First-principles data

Compound	Symmetry	System	Theory	Remark	Result
AlN	P63mc	(11-22) surface, wurtzite structure, 18.4 Å slab, relaxed in the 1×1 cell, a corrugated cut whose sides interlock by 0.31 Å, with Al outermost on one side and N on the other, on the side cut with N outermost, for the N atom 1.10 Å below the outermost atom	DFT (r2SCAN)	may depend on the slab's thickness	outward relaxation relative to the bulk-terminated position -0.11 Å; lateral atomic relaxation from the bulk-truncated position 0.17 Å; QTAIM atomic charge -2.07 e; shortest N-Al interatomic distance 1.807 Å; magnetic moment on the atom 0.31 μB
molybdenum disilicide (MoSi2)	-	step along [1-10] on the (110) surface, C11b, no reconstruction, monolayer-high step from the (3 3 -2) vicinal surface, terrace width 11.7 Å, second lowest-energy edge termination in PBEsol at midway chemical potentials, lowest-coordinated atom Si with 5 neighbours, stoichiometric, single Mo atom of coordination 7 within 3.13 Å	DFT-PBEsol	-	outward relaxation perpendicular to the vicinal surface relative to the bulk-terminated position -0.10 Å; average bond length change relative to bulk -2.5 %; centre of the occupied d band (ε_d − E_F) -2.30 eV
cubic iridium (Ir)	#225	step along [1-12] on the (110) surface, Ir atom coordinated by 8 atoms within 3.25 Å, non-reconstructed (11 9 -1) vicinal with single-height steps separating terraces of width 11.1 Å	DFT-PBEsol	-	outward relaxation perpendicular to the vicinal surface relative to the bulk-terminated position -0.09 Å; average bond length change relative to bulk -1.7 %; centre of the occupied d band (ε_d − E_F) -3.13 eV
cubic cobalt (Co)	#225	open step along [11-2] on the (111) surface, Co atom coordinated by 6 atoms within 2.94 Å, non-reconstructed (243) vicinal with single-height steps separating terraces of width 7.3 Å	DFT-PBEsol	-	outward relaxation perpendicular to the vicinal surface relative to the bulk-terminated position -0.13 Å; average bond length change relative to bulk -2.9 %; centre of the occupied d band (ε_d − E_F) -2.05 eV; magnetic moment on the atom 1.88 μB
cubic titanium nitride (TiN)	#225	kink in the step along [010] on the (100) surface, unreconstructed stepped (13 -1 3) surface, kink–kink distance 6.3 Å, terrace width 9.1 Å, kink enriched in nitrogen by 0.5 atoms with respect to bulk and terrace stoichiometry, the N atom having 3 neighbours inside 2.53 Å	DFT-PBEsol	-	outward relaxation perpendicular to the vicinal surface relative to the bulk-terminated position -0.04 Å; average bond length change relative to bulk -7.1 %